According to DFT (r2SCAN), an interstitial Ni atom (Ni_i) in barium strontium boride Ba2SrB18 (space group P4/mmm) has a Ni–host binding energy for a single guest atom of -2.63 eV, an excess volume of the cell with one added Ni atom over the pristine cell of 5.2 Å3 and a net cell magnetic moment change ΔM for one added Ni atom of 1.01 μB.

At the DFT (r2SCAN) level, an interstitial Ni atom (Ni_i) in calcium gadolinium oxide Ca2GdO3 (space group P-3m1) (remark: with one O atom pushed out of its site, with the framework broken) shows a Ni–host binding energy for a single guest atom of -3.85 eV.

According to DFT (r2SCAN), an interstitial Ni atom (Ni_i) in tantalum germanide Ta2Ge (space group Pnma) has a Ni–host binding energy for a single guest atom of -1.93 eV, an excess volume of the cell with one added Ni atom over the pristine cell of 13.7 Å3 and a net cell magnetic moment change ΔM for one added Ni atom of 0.00 μB.

According to DFT (r2SCAN), an interstitial Ni atom (Ni_i) in iron boride Fe5B2 (space group Cmmm) (remark: with one B atom pushed out of its site, with the framework broken) has a Ni–host binding energy for a single guest atom of -3.29 eV.

At the DFT (r2SCAN) level, an interstitial Ni atom (Ni_i) in titanium iridium oxide TiIrO4 (space group Cmmm) shows a Ni–host binding energy for a single guest atom of -0.82 eV, an excess volume of the cell with one added Ni atom over the pristine cell of 8.9 Å3 and a net cell magnetic moment change ΔM for one added Ni atom of 3.57 μB.

According to DFT (r2SCAN), an interstitial Ni atom (Ni_i) in MnGeN2 (space group Pna21) (remark: with the framework broken) has a Ni–host binding energy for a single guest atom of -3.39 eV.

According to DFT (r2SCAN), an interstitial Ni atom (Ni_i) in Ti2Ge3Si (space group C2221) has a Ni–host binding energy for a single guest atom of -0.57 eV, an excess volume of the cell with one added Ni atom over the pristine cell of 17.3 Å3 and a net cell magnetic moment change ΔM for one added Ni atom of 0.00 μB.

According to DFT (r2SCAN), an interstitial Ni atom (Ni_i) in Hf2AlN MAX phase has a Ni–host binding energy for a single guest atom of 0.56 eV, an excess volume of the cell with one added Ni atom over the pristine cell of 5.7 Å3 and a net cell magnetic moment change ΔM for one added Ni atom of 0.00 μB.

At the DFT (r2SCAN) level, an interstitial Ni atom (Ni_i) in hafnium tantalum carbide HfTa2C2 (space group Immm) shows a Ni–host binding energy for a single guest atom of -1.63 eV, an excess volume of the cell with one added Ni atom over the pristine cell of 9.8 Å3 and a net cell magnetic moment change ΔM for one added Ni atom of 0.00 μB.

According to DFT (r2SCAN), interstitial Ni in Zr15N16 (space group P-1) has a Ni–host binding energy for a single guest atom of -1.02 eV, an excess volume of the cell with one added Ni atom over the pristine cell of 2.6 Å3 and a net cell magnetic moment change ΔM for one added Ni atom of 0.00 μB.